DFT results

| crystal | symmetry | theory | result |
|---|---|---|---|
| Mn2ZrF8·6H2O | C2/c | HSE06 | calculated least direct gap 5.52 eV |
| ScRhAl2 | Pnma | r2SCAN | mean Bader charge (Sc) 1.56 e; mean Bader charge (Rh) -3.90 e; mean Bader charge (Al) 1.17 e |
| CaPt4Ga6 | P-6m2 | r2SCAN | formation energy -0.76 eV per atom |
| LiBeBO3 | P-1 | r2SCAN | hole mass (at 40° from b) 2.7 m_e; hole mass (at 26° from the normal to the bc plane) 7.8 m_e; hole mass (at 9° from c) 17 m_e |